First-principles data

IrPt4RuSc6 (C2/m) was studied in BEEF-vdW (remark: doubtful: it includes the strain energy of another functional's geometry), where its ΔE<sub>mix</sub> vs. P-3m1 Sc<sub>3</sub>RuPt<sub>2</sub> and P-3m1 Sc<sub>3</sub>IrPt<sub>2</sub> equals -0.386 meV/atom.